{"formula": "Rh substituting for one Co atom at a depth of 3.8 Å in Si-terminated CoSi2(111)", "xc": "BEEF-vdW on rescaled rev-vdW-DF2 geometries", "remark": "the same calculation in rev-vdW-DF2 missed its lab check on pure metals; the thin clean slab is slightly more stable with its upper planes slid", "formation energy of substitutional Rh on the Co site, referenced to solid Rh and ferromagnetic solid Co [eV]": 0.05}
{"formula": "P-doped Ir(111) (one substitutional P in the topmost layer)", "xc": "r2SCAN+rVV10 on rescaled rev-vdW-DF2 geometries", "remark": "the same calculation in rev-vdW-DF2 missed its lab check on pure metals", "formation energy of substitutional P at the Ir site relative to PH3(g) − 3/2 H2(g) and Ir(s) [eV]": -0.38, "segregation energy relative to the equivalent site 4.4 Å below the surface (negative if this site is favored) [eV]": -1.65}